Within r2SCAN+rVV10//rev-vdW-DF2, the net deposition reaction MoCl$_{5}$ (g) + 5⁄2 SiH$_{4}$ (g) -> Mo (s) + 5⁄2 SiCl$_{2}$ (g) + 5 H$_{2}$ (g) (remark: this method missed its lab check, putting depositions too far uphill) is found to have an electronic reaction energy of 0.99 eV, a reaction free energy with each gas at 1 bar (200 °C) of -1.71 eV, a reaction free energy with each gas at 1 bar (300 °C) of -2.22 eV and a reaction free energy with each gas at 1 bar (400 °C) of -2.74 eV.

the reaction Ru(cymene)(chd)(g) + 16 O2(g) → Ru(s) + 16 CO2(g) + 11 H2(g) (chd: 1,3-cyclohexadiene, cymene: p-cymene) was studied in optB88-vdW//rev-vdW-DF2 (remark: this method missed its lab check, putting depositions too far uphill), where its electronic reaction energy equals -62.20 eV, its reaction free energy with each gas at 1 bar (200 °C) equals -69.33 eV, its reaction free energy with each gas at 1 bar (300 °C) equals -70.48 eV and its reaction free energy with each gas at 1 bar (400 °C) equals -71.67 eV.